compound & case & theory & remark & ΔE$_{seg}$ (reference: same defect in bulk NiAl, negative = segregation favored) [eV] \\
\hline
diffusion of the pair of substitutional P and a vacancy on Ni sites along the Σ5 (310)[001] symmetric tilt grain boundary in CsCl-type NiAl & - & RPBE & not checked against measurements & -1.90 \\
diffusion of the interstitial H along the coincidence interface of NiAl(110) with N-terminated wurtzite AlN(000-1) & near-coincidence 8:11 cell, rotated through 12.4°, AlN layer under 3.7% and -2.7% in-plane strain & DFT-r2SCAN & this method missed its lab check; an idealized interface & -0.88 \\